{"formula": "CoPdTi2(110)", "sg": "P4/mmm", "case": "5.9 Å thick layer", "xc": "r2SCAN meta-GGA", "remark": "doubtful", "work function φ [eV]": 4.04}
{"formula": "AsGa3In2P4", "sg": "Imm2", "case": "neutral phosphorus self-interstitial (P_i), calculated in a cell of 30 atoms", "xc": "HSE06 hybrid DFT", "calculated largest gap near EF [eV]": 0.632, "calculated energy gap between occupied and unoccupied states [eV]": 0.000}
{"formula": "AlGe2InSr(11-20)", "sg": "P3m1", "case": "4.4 Å thick layer", "xc": "HSE06 hybrid DFT", "E_vac − E_VBM [eV]": 4.28}
{"formula": "MnRh3Zr4", "sg": "P4/mmm", "xc": "MACE-MPA-0 (machine-learned potential)", "remark": "without LO-TO splitting", "highest optical phonon frequency at Γ [cm⁻¹]": 201}
{"formula": "TaW2(100)", "sg": "C2/m", "case": "9.6 Å thick layer", "xc": "r2SCAN meta-GGA", "nearest-neighbor distance averaged over all atoms [Å]": 2.685, "film thickness (nucleus to nucleus) [Å]": 7.889, "minimum nearest-neighbour distance [Å]": 2.606}
{"formula": "Cd5SSe4", "sg": "I4/m", "xc": "DFT (PBEsol)", "formation energy [eV atom⁻¹]": -0.48}
{"formula": "Au", "sg": "C2/m", "case": "substitutional copper (CuAu) (site 2 of 2), 1/27 substitution", "xc": "HSE06 hybrid DFT", "remark": "doubtful: it includes the strain energy of another functional's geometry", "substitutional energy [eV]": -0.12}
{"formula": "KSTl", "sg": "P2_1/m", "xc": "r²SCAN+SOC", "average electron effective mass [m_e]": 0.44}
{"formula": "La2Cu3Ga6", "sg": "P-62m", "xc": "HISS", "electronic density of states near the Fermi level (within about 0.4 eV) [states/eV per atom]": 0.418}
{"formula": "Hf3InZr3", "sg": "P6_3/m", "case": "neutral hafnium antisite on the indium site (HfIn), relative to the pure elements, supercell of 28 atoms", "xc": "HSE06 hybrid DFT", "remark": "doubtful: it includes the strain energy of another functional's geometry", "defect formation energy [eV]": 0.54}
{"formula": "In2AlGa5As6Sb2", "sg": "P3m1", "case": "middle pair", "xc": "r2SCAN meta-GGA", "lattice parameter a [Å]": 8.323, "c [Å]": 13.74, "shortest Al–Al distance [Å]": 6.058}
{"formula": "La2Mg3Sr(110)", "sg": "P4/mmm", "case": "8.4 Å thick layer", "xc": "r2SCAN meta-GGA", "nearest-neighbor distance averaged over all atoms [Å]": 3.393, "film thickness (nucleus to nucleus) [Å]": 6.141, "minimum nearest-neighbour distance [Å]": 3.304}